First-principles data

formula & space group & case & theory & remark & quadrupole coupling eQVzz/h of ¹⁴N [MHz] & net spin on the atom (in its Voronoi cell) [electrons] \\
\hline
wurtzite AlN & P63mc & Mg on Al's site next to a vacancy of Al, charge 0, spin 1, about Cs symmetry, nucleus: N with 3 Al at 1.88 to 1.90 Å, 3.56 Å from the atom with the most spin, mean of 2 alike & r²SCAN on HSE06 geometries & the ground state is unsure; may be spin-contaminated & 5.66 & 0.820 \\